Computed values

Task: estimate the r2SCAN result for monoclinic Cu2 Ni4 Zn3 (space group C2/m).
Answer: Im ε_inter at ħω = 0.5 eV 65, Im ε_inter at ħω = 0.75 eV 39, Im ε_inter at ħω = 1 eV 32, Im ε_inter at ħω = 1.25 eV 24, Im ε_inter at ħω = 1.5 eV 20 and Im ε_inter at ħω = 2 eV 15

Q: What does r2SCAN give for monoclinic Al8 Ga2 Pd1 (space group C2/m)?
A: The Im ε_inter at ħω = 3 eV is 12 and the Im ε_inter at ħω = 5 eV is 3.7.

Task: estimate the r2SCAN result for IrPdZnAl (space group P4mm).
Answer: Im ε_inter at ħω = 0.5 eV 22, Im ε_inter at ħω = 0.75 eV 17, Im ε_inter at ħω = 1 eV 16, Im ε_inter at ħω = 1.25 eV 18, Im ε_inter at ħω = 1.5 eV 20 and Im ε_inter at ħω = 2 eV 16

Task: estimate the r2SCAN+rVV10 result for La2YSe4 (space group Cmcm).
Answer: Im ε_inter at ħω = 0.5 eV 13, Im ε_inter at ħω = 0.75 eV 6.9, Im ε_inter at ħω = 1 eV 4.1, Im ε_inter at ħω = 1.25 eV 1.5, Im ε_inter at ħω = 1.5 eV 1.3 and Im ε_inter at ħω = 2 eV 1.4

Q: What does r2SCAN give for tetragonal Ni1 Rh4 Sc5 (space group P4/mmm)?
A: The Im ε_inter at ħω = 3 eV is 7.2 and the Im ε_inter at ħω = 5 eV is 13.

Task: estimate the r2SCAN result for tetragonal Al2 In1 Zr2 (space group P4/mbm).
Answer: Im ε_inter at ħω = 0.5 eV 51, Im ε_inter at ħω = 0.75 eV 31, Im ε_inter at ħω = 1 eV 26, Im ε_inter at ħω = 1.25 eV 28, Im ε_inter at ħω = 1.5 eV 23 and Im ε_inter at ħω = 2 eV 19

Task: estimate the r2SCAN result for tetragonal Cr1 Mo4 W3 (space group P4/mmm).
Answer: Im ε_inter at ħω = 0.5 eV 84, Im ε_inter at ħω = 0.75 eV 41, Im ε_inter at ħω = 1 eV 30, Im ε_inter at ħω = 1.25 eV 26, Im ε_inter at ħω = 1.5 eV 26 and Im ε_inter at ħω = 2 eV 28

Q: What does r2SCAN give for Ce2Zn5Pb (space group Cmcm)?
A: The Im ε_inter at ħω = 3 eV is 18 and the Im ε_inter at ħω = 5 eV is 7.6.

Task: estimate the r2SCAN result for orthorhombic Al4 Ir1 Y1 (space group Pmma).
Answer: Im ε_inter at ħω = 3 eV 18 and Im ε_inter at ħω = 5 eV 9.0

Q: What does r2SCAN give for orthorhombic Fe1 Pt1 (space group Pmma)?
A: The Im ε_inter at ħω = 0.5 eV is 26, the Im ε_inter at ħω = 0.75 eV is 21, the Im ε_inter at ħω = 1 eV is 20, the Im ε_inter at ħω = 1.25 eV is 20, the Im ε_inter at ħω = 1.5 eV is 24 and the Im ε_inter at ħω = 2 eV is 28.

Q: What does r2SCAN give for orthorhombic Ni2 Si1 (space group Pnma)?
A: The Im ε_inter at ħω = 3 eV is 9.9 and the Im ε_inter at ħω = 5 eV is 8.4.

Q: What does r2SCAN give for monoclinic Au2 Ba5 Zn5 (space group C2/m)?
A: The Im ε_inter at ħω = 3 eV is 4.1 and the Im ε_inter at ħω = 5 eV is 3.3.